| crystal | space group | theory | width of hyperbolic range [eV] | mean interband ε2 from 800 to 2500 nm |
|---|---|---|---|---|
| Sr2Cu3ZnAl4 | P-4m2 | DFT (r2SCAN) | 0.00 | 29 |
| Ca₂CuAg | P2₁/m | DFT (r2SCAN) | 0.00 | 27 |
| CuAuAl | I4mm | DFT (r2SCAN) | 0.00 | 16 |
| YZrAu6 | Pmm2 | DFT (r2SCAN) | 0.00 | 40 |
| Y₃Mg₃CuZnGa | P6̄ | DFT (r2SCAN) | 0.00 | 38 |
| PrPd₂Ga | Pnma | DFT (r2SCAN) | 0.00 | 35 |
| ScW | P4/nmm | DFT (r2SCAN) | 0.00 | 41 |
| MgAu₄Al₃ | I4/mmm | DFT (r2SCAN) | 0.00 | 48 |
| Ti₄NbSiSb₂ | I4/mcm | DFT (r2SCAN) | 0.00 | 40 |
| CuAl | P4/nmm | DFT (r2SCAN) | 0.00 | 39 |
| Ba2MgNiIn6 | R-3m | DFT (r2SCAN) | 0.00 | 39 |
| NdOs₂ | P6₃/mmc | DFT (r2SCAN) | 0.00 | 53 |